Computed values

Compound; Space group; Case; Theory; Remark; Result; measured
bcc Fe; -; (110) surface, t_film = 5.9 Å; EAM (force field); -; surface energy per unit area 1.65 J/m²; Fe (Im-3m): mean surface energy = 2 J/m²
ordered Ti2Sn0.5Ge0.5O6; C222; -; r2SCAN meta-GGA; doubtful; directionally averaged hole effective mass (harmonic mean) 2.829 m₀; -
PbSn4Te5; I4/mmm; (110) surface, t_film = 12.9 Å; RPBE; -; ionisation energy 4.17 eV; -
ZrTi2N3; Immm; (001) surface, t_film = 18.6 Å; DFT (PBE); -; "average nearest-neighbour interatomic distance 2.122 Å; vertical distance between the film's topmost and bottommost nuclei 16.98 Å; minimum atomic pair distance r_min 2.020 Å"; -
AgBiS; Pnma; (010) surface, t_film = 8.8 Å; PET-MAD-S 1.6 (machine-learned potential); -; surface energy per unit area 0.38 J/m²; -
Zr3N2; R-3c; O atom occupying a N lattice site, 1 in every 12 substituted; SCAN; doubtful: it includes the strain energy of another functional's geometry; substitution energy E_sub -1.98 eV; -
Ag3AuS2; R32; (0001) surface, t_film = 5.5 Å; HSE06@PBE; -; ionisation energy 5.90 eV; -
SnSi5C3Ge3; P1; Sb substituting for Ge (site 1 of 3), 1 in 6; DFT (PBEsol); -; average DOS within approximately ±0.4 eV of the Fermi level 0.144 states/eV per atom; -
TiMoAl4; C2/m; (001) surface, t_film = 12.1 Å; r2SCAN meta-GGA; -; average DOS within approximately ±0.2 eV of the Fermi level 0.373 states/eV per atom; -
NiAs-type CrSb; -; (10-10) surface, t_film = 3.4 Å; DFT (PBEsol); -; magnetic moment 1.53 μ_B/atom; -
A-type Lu2O3; -; (10-11) surface, t_film = 8.1 Å; vdW-DF-C09; -; surface energy per unit area 1.34 J/m²; -
C14 ZrAl2; P63/mmc; -; LAK; -; average DOS within approximately ±0.4 eV of the Fermi level 0.323 states/eV per atom; -